First-principles data

At the PBEsol level, ScInS2 (space group R-3m, No. 166) shows an E_f of -1.34 eV/atom.
According to PET-OMAD-S (machine-learned potential), Cu6Hf2TaAs6 (space group P-31m, No. 162) has a cell volume per atom of 16.3 Å^3/atom.
According to HSE06+D3, IrSeF (space group P3m1, No. 156) has a ρ of 9.422 g/cm^3, a ⟨d_NN⟩ of 2.317 angstrom, an a-axis lattice constant of 3.462 angstrom, a unit-cell parameter c of 4.926 angstrom and a ⟨d_NN⟩ (Se site, 3-fold coordination) of 2.358 angstrom.
At the r2SCAN level, GeSnC (space group Imma, No. 74) shows a relative energy E_rel (reference: I41md ordering) of -195.8 meV/atom.